Computed values

crystal  symmetry  case  theory  remark  result
Ni segregated at the Σ3 (111)[1-10] symmetric tilt grain boundary in fcc Rh  -  solute on the Rh site 2.2 Å away from the interface plane, boundary area of 0.75 nm² per solute atom  r2SCAN  this method missed its lab check  E<sub>seg</sub> vs. substitutional solute in bulk Rh (E<sub>seg</sub> < 0: segregation favored) -0.05 eV
bixbyite In2O3  Ia-3  Al on In's site next to Mo on In's site, charge +1, spin 1, on the In site with 6 O at a mean 2.18 Å and the In site with 6 O at a mean 2.19 Å, about C1 symmetry, nucleus: O with 1 Mo at 2.01 Å, 1 Al at 2.15 Å and 2 In at 2.25 to 2.28 Å, 2.01 Å from the atom with the most spin  r²SCAN on HSE06 geometries  the sign means little, as η is near 1  ¹⁷O quadrupole coupling constant -2.64 MHz